First-principles data

formula, system, theory, remark, upper-limit estimate of log10(k_∞ / s⁻¹) at T = 200 °C, upper-limit estimate of log10(k_∞ / s⁻¹) at T = 300 °C, upper-limit estimate of log10(k_∞ / s⁻¹) at T = 400 °C
gas-phase reaction InMe2(Me-amd) → InMe(Me-amd) + Me, "Me-amd: N,N'-dimethylacetamidinato", a collision-limit estimate on CCSD(T)//PBE0-D3(BJ), not checked against measurements, -11.7, -6.4, -2.7
gas-phase reaction CoMe(CO)4 → Co(CO)4 + Me, -, a collision-limit estimate on ωB97M-V//PBE0-D3(BJ), "not checked against measurements; unsure, as CCSD(T) disagrees", 1.3, 4.3, 6.5
gas-phase reaction PMe2(OSiMe3) → PMe2 + OSiMe3, -, a collision-limit estimate on CCSD(T)//PBE0-D3(BJ), not checked against measurements, -26.8, -18.7, -13.0
gas-phase reaction VMe4 → VMe3 + Me, -, a collision-limit estimate on ωB97M(2)//PBE0-D3(BJ), not checked against measurements, -7.2, -2.8, 0.3
gas-phase reaction Ti(OMe)3(SMe) → Ti(OMe)3 + SMe, -, a collision-limit estimate on ωB97M(2)//PBE0-D3(BJ), not checked against measurements, -11.3, -5.7, -1.8
gas-phase reaction Pt(C5Me5)Me3 → Pt(C5Me5)Me2 + Me, -, a collision-limit estimate on r2SCAN-D4//PBE0-D3(BJ), not checked against measurements, -2.8, 0.9, 3.6
the gas-phase reaction AgCl(NMe3) → AgCl + NMe3, -, a collision-limit estimate on CCSD(T)//PBE0-D3(BJ), not checked against measurements, 1.9, 4.7, 6.6
gas-phase reaction InMe2(OiPr) → InMe(OiPr) + Me, -, a collision-limit estimate on ωB97M(2)//PBE0-D3(BJ), not checked against measurements, -11.5, -6.4, -2.8
gas-phase reaction V(OtBu)4 → V(OtBu)3 + OtBu, -, a collision-limit estimate on r2SCAN-D4//PBE0-D3(BJ), not checked against measurements, -18.7, -11.6, -6.5
gas-phase reaction [CdI2]2 → 2 CdI2, -, a collision-limit estimate on ωB97M(2)//PBE0-D3(BJ), not checked against measurements, 7.2, 8.8, 10.0
gas-phase reaction [ZnH(OiPr)]2 → 2 ZnH(OiPr), -, a collision-limit estimate on CCSD(T)//PBE0-D3(BJ), not checked against measurements, -1.8, 1.8, 4.3
the gas-phase reaction GaEtCl2 → GaEtCl + Cl, -, a collision-limit estimate on PBE0-D3(BJ), not checked against measurements, -28.7, -20.6, -14.9
gas-phase reaction SnH3(iPr) → SnH3 + iPr, -, a collision-limit estimate on ωB97M(2)//PBE0-D3(BJ), not checked against measurements, -10.0, -5.0, -1.5
gas-phase reaction MoCl6 → MoCl5 + Cl, -, a collision-limit estimate on r2SCAN-D4//PBE0-D3(BJ), not checked against measurements, -0.5, 2.7, 4.9
gas-phase reaction TaF5(OH2) → TaF5 + H2O, -, a collision-limit estimate on ωB97M(2)//PBE0-D3(BJ), not checked against measurements, 6.8, 8.4, 9.6
the gas-phase reaction [RhCl(cod)]2 → 2 RhCl(cod), "cod: 1,5-cyclooctadiene", a collision-limit estimate on r2SCAN-D4//PBE0-D3(BJ), not checked against measurements, -4.6, -0.2, 2.9
gas-phase reaction GeH3(nPr) → GeH3 + nPr, -, a collision-limit estimate on PBE0-D3(BJ), not checked against measurements, -14.3, -8.5, -4.4
gas-phase reaction Al(OiPr)3 → Al(OiPr)2 + OiPr, -, a collision-limit estimate on ωB97M(2)//PBE0-D3(BJ), not checked against measurements, -32.5, -23.0, -16.4
gas-phase reaction MoCl(NMe2)4 → Mo(NMe2)4 + Cl, -, a collision-limit estimate on ωB97M-V//PBE0-D3(BJ), not checked against measurements; the functionals disagree widely, -15.0, -9.7, -5.9
gas-phase reaction Si(SiH3)(OMe)3 → Si(SiH3)(OMe)2 + OMe, -, a collision-limit estimate on CCSD(T)//PBE0-D3(BJ), not checked against measurements, -35.6, -26.0, -19.2
gas-phase reaction ZrCp2(NEt2)2 → ZrCp2(NEt2) + NEt2, -, a collision-limit estimate on ωB97M-V//PBE0-D3(BJ), not checked against measurements, -9.6, -4.3, -0.6
gas-phase reaction BiMe2(OEt) → BiMe2 + OEt, -, a collision-limit estimate on PBE0-D3(BJ), not checked against measurements, -6.6, -2.0, 1.2
gas-phase reaction SnCl2(OH)2 → SnCl(OH)2 + Cl, -, a collision-limit estimate on PBE0-D3(BJ), not checked against measurements, -22.0, -15.2, -10.5
gas-phase reaction Sb(SiH3)3 → Sb(SiH3)2 + SiH3, -, a collision-limit estimate on ωB97M(2)//PBE0-D3(BJ), not checked against measurements, -9.5, -4.6, -1.1